First-principles data

crystal  system  method  remark  segregation energy from a substitutional site in bulk Al3Sc (negative if bound) (most stable site) [eV]
Al3Sc (L12, Cu3Au structure type), Σ5 (210)[001] symmetric tilt GB, Ti on Al site  one impurity atom per 1.12 nm²  DFT-r2SCAN  not checked against measurements  -0.51